Calculations on the neutral copper vacancy (11-fold site) in CaCu8As4 [#87] (calculated in a cell of 26 atoms) with HSE06 yield an average DOS within approximately ±0.4 eV of the Fermi level of 0.258 states/eV per atom.

Calculations on a substitutional gallium impurity at the boron site in Mg2B [#164] (1 of 18 replaced) with r²SCAN yield an average DOS within approximately ±0.4 eV of the Fermi level of 0.291 states/eV per atom.

With GAM, we obtain for a neutral indium-on-magnesium antisite in ordered MgIn0.5Ga0.5 [#123] (calculated in a cell of 32 atoms) an average DOS within approximately ±0.4 eV of the Fermi level of 0.385 states/eV per atom.

Calculations on Hf3PtS4Te4 [#10] with r2SCAN+D3(BJ) yield an average DOS within approximately ±0.4 eV of the Fermi level of 0.254 states/eV per atom.

Calculations on a substitutional iridium impurity at the rhodium site in CaYRh4Ge4 [#65] (1 of 12 replaced) with r²SCAN yield an average DOS within approximately ±0.4 eV of the Fermi level of 0.409 states/eV per atom.

Calculations on a substitutional ruthenium impurity at the iridium site in LaIrO4 [#14] (1 of 4 replaced) with vdW-DF-cx yield an average DOS within approximately ±0.4 eV of the Fermi level of 0.661 states/eV per atom, a spin polarization near E_F of 3.76 %, a net spin magnetization integrated over the cell of 1.194 μ_B and a maximum local spin moment of 0.903 μ_B.

Calculations on the neutral scandium vacancy (site 2 of 3) in Sc5Rh6Ga [#71] (calculated in a cell of 24 atoms) with HISS yield an average DOS within approximately ±0.4 eV of the Fermi level of 0.241 states/eV per atom.

With vdW-DF-cx, we obtain for MnCrGa [#42] an average DOS within approximately ±0.4 eV of the Fermi level of 0.720 states/eV per atom.

Calculations on Ca2RhNiGe2 [#115] with TASK yield an average DOS within approximately ±0.4 eV of the Fermi level of 0.705 states/eV per atom.

With vdW-DF2, we obtain for a substitutional arsenic impurity at the selenium site (site 4 of 4) in TaW3Se8 [#44] (1 of 16 replaced) an average DOS within approximately ±0.4 eV of the Fermi level of 0.307 states/eV per atom.

Calculations on Pd14ZnAs [Amm2] with HSE06 yield an average DOS within approximately ±0.4 eV of the Fermi level of 0.692 states/eV per atom.

Calculations on Sc2Mo2Cr7Co [#6] (dopants on mutually distant sites) with LDA yield an average DOS within approximately ±0.4 eV of the Fermi level of 1.079 states/eV per atom.